DFT (r2SCAN) gives the (101̄1) face of As1 F6 K1 [R3̄m] (terminated by a half layer of K over 2 F) an outward displacement of the outermost K atoms relative to the slab centre of -0.48 Å.
DFT (r2SCAN) gives the (001) face of Au1 Ba2 Cu3 Sb4 [P4̄m2] (terminated by a half layer of CuAu over Sb) an outward displacement of the outermost Cu atoms relative to the slab centre of -0.65 Å and an outward displacement of the outermost Au atoms relative to the slab centre of -0.57 Å.
DFT (r2SCAN) gives the (100) face of Cu1 Ga2 Y2 [C2/m] (terminated by Ga (out of YGa) over Y (out of YGa) and Ga) an outward displacement of the outermost Ga atoms relative to the slab centre of -0.25 Å.
DFT (r2SCAN) predicts that the (201) face of Mg4 O5 Zn1 [C2/m] (terminated by a half layer of Zn over O) has an outward displacement of the outermost Zn atoms relative to the slab centre of -0.10 Å.
r2SCAN+U predicts that the (101) surface of BaCo(SeO3)2 [Pnma] (ending in Ba over 2 O) has an outward displacement of the outermost Ba atoms relative to the slab centre of -0.53 Å.
r2SCAN+rVV10 gives the (111) face of β-SnSe (terminated by SnSe over SnSe) an outward displacement of the outermost Se atoms relative to the slab centre of -0.01 Å and an outward displacement of the outermost Sn atoms relative to the slab centre of -0.15 Å.
DFT (r2SCAN) predicts that the (110) face of B6 Y1 [Pm3̄m] (terminated by a half layer of YB₂ over 2 B) has an outward displacement of the outermost Y atoms relative to the slab centre of -0.41 Å and an outward displacement of the outermost B atoms relative to the slab centre of -0.05 Å.
r2SCAN+rVV10 gives the (101) face of Pd1 Te2 Y6 [Pnma] (terminated by Y over a half layer of Y, Pd, Y, Te and Y) an outward displacement of the outermost Y atoms relative to the slab centre of -0.30 Å.
DFT (r2SCAN) predicts that the (110) face of NaCl-type BaO (terminated by BaO over BaO) has an outward displacement of the outermost Ba atoms relative to the slab centre of -0.03 Å and an outward displacement of the outermost O atoms relative to the slab centre of -0.30 Å.
DFT (r2SCAN) gives the (0001) face of Nb4 Ni1 S8 [P6₃/mmc] (terminated by a half layer of Ni over 4 S) an outward displacement of the outermost Ni atoms relative to the slab centre of -0.41 Å.
DFT (r2SCAN) predicts that the (011) face of In3 Ir1 [Pnma] (terminated by In over Ir) has an outward displacement of the outermost In atoms relative to the slab centre of 0.14 Å.
DFT (r2SCAN) predicts that the (110) face of B1 N1 Ti2 [Cmcm] (terminated by Ti over N, Ti and B) has an outward displacement of the outermost Ti atoms relative to the slab centre of -0.05 Å.
r2SCAN+rVV10 predicts that the (110) face of Sb3 Y4 [I4̄3d] (terminated by a half layer of Y over Sb) has an outward displacement of the outermost Y atoms relative to the slab centre of -0.33 Å.
DFT (r2SCAN) gives the (100) face of Al1 Sn2 Zr5 [I4/mcm] (terminated by Zr over Sn) an outward displacement of the outermost Zr atoms relative to the slab centre of -0.28 Å.
DFT (r2SCAN) gives the (001) face of N2 O1 Zr8 [C2/m] (terminated by a half layer of O over Zr₄N) an outward displacement of the outermost O atoms relative to the slab centre of -0.23 Å.
DFT (r2SCAN) gives the (001) face of Ba2 F2 O2 Pd1 [I4/mmm] (terminated by a half layer of F over Ba) an outward displacement of the outermost F atoms relative to the slab centre of -0.84 Å.
DFT (r2SCAN) gives the (113) face of Co1 Ga8 Tb2 [P4/mmm] (terminated by 2 Ga over TbGa) an outward displacement of the outermost Ga atoms relative to the slab centre of 0.00 Å.
DFT (r2SCAN) predicts that the (102) face of chalcopyrite AgAlSe₂ (terminated by Se over Ag₂Al₂Se₂) has an outward displacement of the outermost Se atoms relative to the slab centre of 0.41 Å.
DFT (r2SCAN) gives the (21-34) surface of α-NaFeO2-type SrHfN2 [R-3m] (ending in SrHfN2 over SrHfN2) an outward displacement of the outermost N atoms relative to the slab centre of -0.10 Å, an outward displacement of the outermost Sr atoms relative to the slab centre of 0.29 Å and an outward displacement of the outermost Hf atoms relative to the slab centre of -0.31 Å.
DFT (r2SCAN) predicts that the (110) face of monoclinic NaSbS₂ [C2/c] (terminated by Na over S) has an outward displacement of the outermost Na atoms relative to the slab centre of -0.29 Å.
DFT (r2SCAN) gives the (100) surface of In2AlP3 [I-4m2] (ending in In2AlP3 over In2AlP3) an outward displacement of the outermost In atoms relative to the slab centre of -0.42 Å and an outward displacement of the outermost Al atoms relative to the slab centre of -0.47 Å.
DFT (r2SCAN) predicts that the (101) face of Mn1 Mo5 Ta6 [Immm] (terminated by a half layer of MoMn over 2 Ta) has an outward displacement of the outermost Mn atoms relative to the slab centre of -0.02 Å and an outward displacement of the outermost Mo atoms relative to the slab centre of -0.19 Å.
DFT (r2SCAN) gives the (010) surface of Ca2CoRhO6 [P-1] (ending in half a plane of Co over O) an outward displacement of the outermost Co atoms relative to the slab centre of -0.49 Å.
DFT (r2SCAN) predicts that the (110) face of Ni4 Sc1 Sn1 [F4̄3m] (terminated by a half layer of Ni over ScNi₂Sn) has an outward displacement of the outermost Ni atoms relative to the slab centre of -0.27 Å.
DFT (r2SCAN) gives the (101̄0) face of Al1 Er1 Zn1 [P6₃/mmc] (terminated by a half layer of Er over ZnAl) an outward displacement of the outermost Er atoms relative to the slab centre of -0.17 Å.
r2SCAN+rVV10 predicts that the (110) face of Ba1 Pd1 S2 [Cmcm] (terminated by Ba over S) has an outward displacement of the outermost Ba atoms relative to the slab centre of -0.31 Å.
DFT (r2SCAN) gives the (100) face of In1 La2 Rh2 [P4/mbm] (terminated by a half layer of In over Rh) an outward displacement of the outermost In atoms relative to the slab centre of -0.15 Å.
DFT (r2SCAN) predicts that the (100) face of Au1 Li1 Mg1 Sn1 [F4̄3m] (terminated by a half layer of MgSn over LiAu) has an outward displacement of the outermost Mg atoms relative to the slab centre of -0.36 Å and an outward displacement of the outermost Sn atoms relative to the slab centre of -0.05 Å.
DFT (r2SCAN) gives the (101̄0) face of Ga2 Np1 [P6/mmm] (terminated by Ga over Np) an outward displacement of the outermost Ga atoms relative to the slab centre of 0.09 Å.
DFT (r2SCAN) predicts that the (101) face of Bi1 Cu1 O8 W2 [P1̄] (terminated by O over O and O) has an outward displacement of the outermost O atoms relative to the slab centre of -0.02 Å.
r2SCAN+rVV10 predicts that the (101̄1) face of Br9 Cs3 Y2 [R3̄c] (terminated by Br (out of CsBr₂) over Br, CsBr (out of CsBr₂) and Y) has an outward displacement of the outermost Br atoms relative to the slab centre of -0.03 Å.
DFT (r2SCAN) gives the (10-10) surface of C14 Laves phase NbFe2 [P63/mmc] (ending in Nb2Fe over 2 Fe) an outward displacement of the outermost Nb atoms relative to the slab centre of -0.19 Å and an outward displacement of the outermost Fe atoms relative to the slab centre of 0.08 Å.